{"formula": "Mg2CuZn", "sg": "Cmcm, no. 63", "xc": "r²SCAN", "permittivity at 633 nm (ε1)": -30, "permittivity at 633 nm (ε2)": 19}
{"formula": "Ti3TaSn2", "sg": "Cmmm, no. 65", "xc": "r²SCAN", "permittivity at 633 nm (ε1)": -0.46, "permittivity at 633 nm (ε2)": 23}